According to PBEsol, ordered MgSi0.5Ge0.5O3 (#8) has an alloy formation enthalpy from the C2/m parent compounds MgSiO3 and MgGeO3 of 11.56 meV per atom.